r2SCAN+rVV10 gives orthorhombic NiRh4Bi5 in Cmmm, #65 (remark: the magnetic order is undecided) a magnetization M of 0.02 μ_B/atom.